AlMe2(OiPr) adsorbed on hydroxylated monoclinic HfO2(-111), with 2.3 terminal OH, 2.3 bridging OH and 2.3 H2O per nm², coverage 0.76 per nm², intact; r2SCAN+rVV10; deformation energy of the surface 1.04 eV; deformation energy of the adsorbate 1.23 eV; interaction energy of the deformed adsorbate and surface -4.60 eV; nonlocal dispersion term of the adsorption energy -0.66 eV
iPrOH adsorbed on amorphous Si3N4 with 4.3 NH2 and 4.3 NH per nm², coverage 0.86 per nm², intact; r2SCAN+rVV10 (remark: one small patch, and a learned potential made the glass; the surface is metastable, as it has a lower form); deformation energy of the surface 0.06 eV; deformation energy of the adsorbate 0.04 eV; interaction energy of the deformed adsorbate and surface -0.97 eV; nonlocal dispersion term of the adsorption energy -0.29 eV
benzotriazole adsorbed on dried amorphous SiO2, with strained, exposed Si and 1.4 free OH per nm², coverage 0.69 per nm², intact; r2SCAN+rVV10 (remark: one small patch, and a learned potential made the glass; the surface is metastable, as it has a lower form); deformation energy of the surface 1.00 eV; deformation energy of the adsorbate 0.09 eV; interaction energy of the deformed adsorbate and surface -2.83 eV; nonlocal dispersion term of the adsorption energy -0.35 eV
AlCl3 on Si(111) terminated by one OH group per surface Si atom, coverage 0.87 per nm², intact; r2SCAN+rVV10 (remark: an idealized termination); deformation energy of the surface 0.73 eV; deformation energy of the adsorbate 0.64 eV; interaction energy of the deformed adsorbate and surface -3.30 eV; nonlocal dispersion term of the adsorption energy -0.32 eV; zero-point energy change on adsorption 0.04 eV; highest harmonic wavenumber of the adsorbate 559 cm-1